Calculated properties

TiCo$_2$AsP (P3m1), (3,3) superlattice by mBEEF => calculated energy gap 0.00 eV